Simulation summary

- TiNb₅C₂As₂ (Amm2, orthorhombic): mBEEF (remark: doubtful: it includes the strain energy of another functional's geometry) enthalpy of mixing ΔH_mix from the Cmcm end members Nb₃CAs and Ti₃CAs -27.37 meV per atom